Computed values

With r²SCAN, we obtain for Ba₃Ge₂Bi (No. 26) a PDOS(E_F) of barium 5d orbitals per eV per atom of Ba of 0.40, a PDOS(E_F) of germanium 4s orbitals per eV per atom of Ge of 0.003, a PDOS(E_F) of germanium 4p orbitals per eV per atom of Ge of 0.49, a PDOS(E_F) of bismuth 6s orbitals per eV per atom of Bi of 0.010 and a PDOS(E_F) of bismuth 6p orbitals per eV per atom of Bi of 0.42. With r2SCAN+rVV10, we obtain for Y4CCl6 (Pbam) a PDOS(E_F) of yttrium 4d orbitals per eV per atom of Y of 0.74, a PDOS(E_F) of carbon 2p orbitals per eV per atom of C of 0.043 and a PDOS(E_F) of chlorine 3p orbitals per eV per atom of Cl of 0.038. Calculations on Hf2Se3 (Cc) with r²SCAN yield a PDOS(E_F) of hafnium 5d orbitals per eV per atom of Hf of 0.89 and a PDOS(E_F) of selenium 4p orbitals per eV per atom of Se of 0.10. With r²SCAN, we obtain for MgAg₃Au₂ (No. 155) a PDOS(E_F) of silver 4d orbitals per eV per atom of Ag of 0.037 and a PDOS(E_F) of gold 5d orbitals per eV per atom of Au of 0.062. With r²SCAN, we obtain for Ba5Sn2As (I4/mcm) a PDOS(E_F) of barium 5d orbitals per eV per atom of Ba of 0.047, a PDOS(E_F) of tin 5s orbitals per eV per atom of Sn of 0.002, a PDOS(E_F) of tin 5p orbitals per eV per atom of Sn of 0.017, a PDOS(E_F) of arsenic 4s orbitals per eV per atom of As of 0.001 and a PDOS(E_F) of arsenic 4p orbitals per eV per atom of As of 0.004. With r2SCAN+rVV10, we obtain for Ca₅LaTe₆ (No. 12) a PDOS(E_F) of calcium 3d orbitals per eV per atom of Ca of 0.29, a PDOS(E_F) of lanthanum 5d orbitals per eV per atom of La of 0.99, a PDOS(E_F) of lanthanum 4f orbitals per eV per atom of La of 0.11, a PDOS(E_F) of tellurium 5s orbitals per eV per atom of Te of 0.001 and a PDOS(E_F) of tellurium 5p orbitals per eV per atom of Te of 0.027. With r2SCAN+rVV10, we obtain for Y₆AsP₂Te₃ (No. 12) a PDOS(E_F) of yttrium 4d orbitals per eV per atom of Y of 0.63, a PDOS(E_F) of arsenic 4s orbitals per eV per atom of As of 0.004, a PDOS(E_F) of arsenic 4p orbitals per eV per atom of As of 0.078, a PDOS(E_F) of phosphorus 3p orbitals per eV per atom of P of 0.060, a PDOS(E_F) of tellurium 5s orbitals per eV per atom of Te of 0.004 and a PDOS(E_F) of tellurium 5p orbitals per eV per atom of Te of 0.087. Calculations on 9R-BaRhO₃ with r²SCAN yield a PDOS(E_F) of barium 5d orbitals per eV per atom of Ba of 0.050, a PDOS(E_F) of rhodium 4d orbitals per eV per atom of Rh of 0.69 and a PDOS(E_F) of oxygen 2p orbitals per eV per atom of O of 0.17.